First-principles data

| Crystal | Symmetry | System | Theory | Result |
|---|---|---|---|---|
| tetragonal TaFeBa₂O₆ | No. 123 | +4.5% shear strain between [001] and [110] | LDA | mean distance to the nearest neighbour 2.113 Å; shortest distance from Ba to its first shell of neighbours 2.660 Å; longest distance from Ba to its first shell of neighbours 3.007 Å |
| monoclinic NiPt₇Ge₂Si₆ | No. 6 | +1.6% uniaxial strain along [100], other dimensions held | LDA | mean distance to the nearest neighbour 2.398 Å; shortest distance from Ni to its first shell of neighbours 2.350 Å; longest distance from Ni to its first shell of neighbours 2.879 Å |